the splitting of a free CF3OCHF2 molecule into neutral CF3OCF2 and H fragments (parent molecule: difluoromethyl trifluoromethyl ether) was studied in r2SCAN-D4//ωB97X-D3(BJ) (remark: not checked against measurements), where its bond dissociation energy at 0 K equals 4.20 eV.
CHCHCCHCH adsorbed on the silicon-terminated (021) face of the C49 polymorph of TiSi2 (a axis shortest, b axis longest) was studied in rev-vdW-DF2, where its shortest bond from adsorbate C to surface Si equals 1.86 Å, its shortest bond from adsorbate C to surface Ti equals 2.33 Å, its C-H bond length within the adsorbate equals 1.10 Å and its longest C-C bond length within the adsorbate equals 1.49 Å.